{"formula": "bismuth", "sg": "I4/mmm", "xc": "GGA-PBEsol", "elastic constant C44 [GPa]": -2.57}
{"formula": "La2PtRhP2", "sg": "P-6m2", "xc": "SevenNet-l3i5 (machine-learned potential)", "elastic constant C44 [GPa]": 31.51, "Poisson's ratio (Hill average)": 0.379, "longitudinal speed of sound in a polycrystal [km/s]": 4.276, "transverse speed of sound in a polycrystal [km/s]": 1.891, "elastic Debye temperature [K]": 229.9}
{"formula": "CsTlBa2Br6", "sg": "R3", "xc": "PET-OMat-S (machine-learned potential)", "elastic constant C44 [GPa]": 6.50, "Poisson's ratio (Hill average)": 0.351, "longitudinal speed of sound in a polycrystal [km/s]": 2.291, "transverse speed of sound in a polycrystal [km/s]": 1.097, "elastic Debye temperature [K]": 101.7}
{"formula": "YScIn2N4", "sg": "P4/mmm", "xc": "GGA-PBEsol", "elastic constant C44 [GPa]": 117.5, "Poisson's ratio (Hill average)": 0.237, "longitudinal speed of sound in a polycrystal [km/s]": 6.947, "transverse speed of sound in a polycrystal [km/s]": 4.077, "elastic Debye temperature [K]": 575.9}
{"formula": "RhAl3", "sg": "P4/nmm", "xc": "PET-OMat-S (machine-learned potential)", "elastic constant C44 [GPa]": 13.15, "Poisson's ratio (Hill average)": 0.385, "longitudinal speed of sound in a polycrystal [km/s]": 5.398, "transverse speed of sound in a polycrystal [km/s]": 2.333, "elastic Debye temperature [K]": 316.4}
{"formula": "Mg2Ti3Ag", "sg": "P4/mmm", "xc": "PET-OMat-S (machine-learned potential)", "remark": "doubtful: the cell is unstable against strain in DFT", "elastic constant C44 [GPa]": 62.63, "Poisson's ratio (Hill average)": 0.353}
{"formula": "MnCo", "sg": "P-6m2", "xc": "PET-OMAD-S (machine-learned potential)", "elastic constant C44 [GPa]": 134.6, "Poisson's ratio (Hill average)": 0.298, "longitudinal speed of sound in a polycrystal [km/s]": 7.085, "transverse speed of sound in a polycrystal [km/s]": 3.802, "elastic Debye temperature [K]": 586.6}
{"formula": "SrZnAsI", "sg": "R-3m", "xc": "rVV10", "elastic constant C44 [GPa]": 8.50, "Poisson's ratio (Hill average)": 0.299}
{"formula": "IrPdCuGa", "sg": "F-43m", "xc": "GGA-PBEsol", "elastic constant C44 [GPa]": 114.4, "Poisson's ratio (Hill average)": 0.353, "longitudinal speed of sound in a polycrystal [km/s]": 4.845, "transverse speed of sound in a polycrystal [km/s]": 2.312, "elastic Debye temperature [K]": 326.7}
{"formula": "PdAuAgIn", "sg": "I-4m2", "xc": "SevenNet-0 (machine-learned potential)", "elastic constant C44 [GPa]": 23.47, "Poisson's ratio (Hill average)": 0.436, "longitudinal speed of sound in a polycrystal [km/s]": 3.301, "transverse speed of sound in a polycrystal [km/s]": 1.114, "elastic Debye temperature [K]": 144.0}
{"formula": "Hf2CS", "sg": "R3m", "xc": "PET-OMat-S (machine-learned potential)", "elastic constant C44 [GPa]": 143.8, "Poisson's ratio (Hill average)": 0.211, "longitudinal speed of sound in a polycrystal [km/s]": 5.548, "transverse speed of sound in a polycrystal [km/s]": 3.357, "elastic Debye temperature [K]": 448.9}
{"formula": "Hg2Cd4SeTe5", "sg": "P3m1", "xc": "PET-OMat-S (machine-learned potential)", "elastic constant C44 [GPa]": 11.87, "Poisson's ratio (Hill average)": 0.326, "longitudinal speed of sound in a polycrystal [km/s]": 2.940, "transverse speed of sound in a polycrystal [km/s]": 1.494, "elastic Debye temperature [K]": 151.7}
{"formula": "IrCuZn4", "sg": "P4/mmm", "xc": "PET-OMAD-S (machine-learned potential)", "elastic constant C44 [GPa]": 20.25, "Poisson's ratio (Hill average)": 0.399, "longitudinal speed of sound in a polycrystal [km/s]": 3.856, "transverse speed of sound in a polycrystal [km/s]": 1.578, "elastic Debye temperature [K]": 211.4}
{"formula": "SrAg2Zn", "sg": "R-3m", "xc": "MACE-MPA-0 (machine-learned potential)", "elastic constant C44 [GPa]": 15.16, "Poisson's ratio (Hill average)": 0.283, "longitudinal speed of sound in a polycrystal [km/s]": 3.122, "transverse speed of sound in a polycrystal [km/s]": 1.718, "elastic Debye temperature [K]": 195.2}
{"formula": "CsZnAs", "sg": "P63/mmc", "xc": "PET-OMAD-S (machine-learned potential)", "elastic constant C44 [GPa]": 15.91, "Poisson's ratio (Hill average)": 0.213, "longitudinal speed of sound in a polycrystal [km/s]": 3.519, "transverse speed of sound in a polycrystal [km/s]": 2.124, "elastic Debye temperature [K]": 225.5}
{"formula": "In5As4Sb", "sg": "I-4", "xc": "PET-OMat-S (machine-learned potential)", "elastic constant C44 [GPa]": 31.71, "Poisson's ratio (Hill average)": 0.279, "Vickers hardness (empirical estimate) [GPa]": 3.569, "longitudinal speed of sound in a polycrystal [km/s]": 3.800, "transverse speed of sound in a polycrystal [km/s]": 2.104, "elastic Debye temperature [K]": 222.2}
{"formula": "BaAu3B2", "sg": "P6/mmm", "xc": "PET-MAD-S 1.6 (machine-learned potential)", "elastic constant C44 [GPa]": 25.53, "Poisson's ratio (Hill average)": 0.375, "longitudinal speed of sound in a polycrystal [km/s]": 3.636, "transverse speed of sound in a polycrystal [km/s]": 1.628, "elastic Debye temperature [K]": 213.3}
{"formula": "AuCoO2", "sg": "R-3m", "xc": "PET-OMAD-S (machine-learned potential)", "elastic constant C44 [GPa]": 45.99, "Poisson's ratio (Hill average)": 0.340, "longitudinal speed of sound in a polycrystal [km/s]": 5.183, "transverse speed of sound in a polycrystal [km/s]": 2.553, "elastic Debye temperature [K]": 386.8}
{"formula": "Li2RuIn", "sg": "F-43m", "xc": "GGA-PBEsol", "elastic constant C44 [GPa]": 53.81, "Drude plasma energy (mean over directions) [eV]": 4.666, "resistivity times mean free path, ρλ (mean over directions) [10⁻¹⁶ Ω m²]": 11.68, "Poisson's ratio (Hill average)": 0.343}
{"formula": "Hf3Mn2Pd", "sg": "P4/mmm", "xc": "SevenNet-0 (machine-learned potential)", "elastic constant C44 [GPa]": 31.32, "Poisson's ratio (Hill average)": 0.394, "longitudinal speed of sound in a polycrystal [km/s]": 4.055, "transverse speed of sound in a polycrystal [km/s]": 1.696, "elastic Debye temperature [K]": 224.0}
{"formula": "SrGeCl", "sg": "R-3m", "xc": "GGA-PBEsol", "elastic constant C44 [GPa]": 8.05, "Poisson's ratio (Hill average)": 0.250, "longitudinal speed of sound in a polycrystal [km/s]": 2.848, "transverse speed of sound in a polycrystal [km/s]": 1.644, "elastic Debye temperature [K]": 179.4}
{"formula": "ScRh2PtB", "sg": "P4/mmm", "xc": "PET-OMat-S (machine-learned potential)", "elastic constant C44 [GPa]": 49.39, "Poisson's ratio (Hill average)": 0.324, "longitudinal speed of sound in a polycrystal [km/s]": 5.310, "transverse speed of sound in a polycrystal [km/s]": 2.707, "elastic Debye temperature [K]": 371.8}
{"formula": "Ca4Fe", "sg": "Pm-3m", "xc": "GGA-PBEsol", "elastic constant C44 [GPa]": 11.19, "largest spin moment on one atom [μB]": 2.224, "Poisson's ratio (Hill average)": 0.241, "longitudinal speed of sound in a polycrystal [km/s]": 4.398, "transverse speed of sound in a polycrystal [km/s]": 2.569, "elastic Debye temperature [K]": 262.0}
{"formula": "MoSi2C3", "sg": "P3m1", "xc": "PET-OMat-S (machine-learned potential)", "elastic constant C44 [GPa]": 74.51, "Poisson's ratio (Hill average)": 0.300, "longitudinal speed of sound in a polycrystal [km/s]": 8.474, "transverse speed of sound in a polycrystal [km/s]": 4.526, "elastic Debye temperature [K]": 672.0}
{"formula": "Mn3Mg2STe4", "sg": "R3m", "xc": "SevenNet-l3i5 (machine-learned potential)", "remark": "not the ground state", "elastic constant C44 [GPa]": 11.53, "Poisson's ratio (Hill average)": 0.347, "longitudinal speed of sound in a polycrystal [km/s]": 3.729, "transverse speed of sound in a polycrystal [km/s]": 1.803, "elastic Debye temperature [K]": 192.8}
{"formula": "SrRhSn", "sg": "P4/nmm", "xc": "GGA-PBEsol", "elastic constant C44 [GPa]": 23.41, "Drude plasma energy (mean over directions) [eV]": 3.411, "Drude plasma energy (in the basal plane) [eV]": 3.463, "Drude plasma energy (along c) [eV]": 3.304, "resistivity times mean free path, ρλ (mean over directions) [10⁻¹⁶ Ω m²]": 18.61, "resistivity times mean free path, ρλ (in the basal plane) [10⁻¹⁶ Ω m²]": 17.39}
{"formula": "TaRuCo", "sg": "P63/mmc", "xc": "PET-OMat-S (machine-learned potential)", "elastic constant C44 [GPa]": 75.22, "Poisson's ratio (Hill average)": 0.326, "longitudinal speed of sound in a polycrystal [km/s]": 5.217, "transverse speed of sound in a polycrystal [km/s]": 2.652, "elastic Debye temperature [K]": 368.0}
{"formula": "Sr2AuP", "sg": "Fm-3m", "xc": "GGA-PBEsol", "elastic constant C44 [GPa]": 24.16, "Poisson's ratio (Hill average)": 0.250, "longitudinal speed of sound in a polycrystal [km/s]": 3.741, "transverse speed of sound in a polycrystal [km/s]": 2.159, "elastic Debye temperature [K]": 242.4}
{"formula": "Sc4C2SbTe", "sg": "P-6m2", "xc": "SevenNet-0 (machine-learned potential)", "elastic constant C44 [GPa]": 44.44, "Poisson's ratio (Hill average)": 0.273, "longitudinal speed of sound in a polycrystal [km/s]": 5.185, "transverse speed of sound in a polycrystal [km/s]": 2.897, "elastic Debye temperature [K]": 365.5}
{"formula": "NiCu2Zn", "sg": "P4/mmm", "xc": "PET-OMAD-S (machine-learned potential)", "elastic constant C44 [GPa]": 92.44, "Poisson's ratio (Hill average)": 0.319, "longitudinal speed of sound in a polycrystal [km/s]": 5.178, "transverse speed of sound in a polycrystal [km/s]": 2.668, "elastic Debye temperature [K]": 395.2}
{"formula": "SiGe5", "sg": "P6_3mc", "xc": "PET-OMAD-S (machine-learned potential)", "elastic constant C44 [GPa]": 38.28, "Poisson's ratio (Hill average)": 0.242, "Vickers hardness (empirical estimate) [GPa]": 6.625, "longitudinal speed of sound in a polycrystal [km/s]": 5.144, "transverse speed of sound in a polycrystal [km/s]": 3.001, "elastic Debye temperature [K]": 352.4}
{"formula": "Sn3SbO4F3", "sg": "R3", "xc": "SevenNet-0 (machine-learned potential)", "elastic constant C44 [GPa]": 10.84, "Poisson's ratio (Hill average)": 0.134, "longitudinal speed of sound in a polycrystal [km/s]": 1.968, "transverse speed of sound in a polycrystal [km/s]": 1.280, "elastic Debye temperature [K]": 155.9}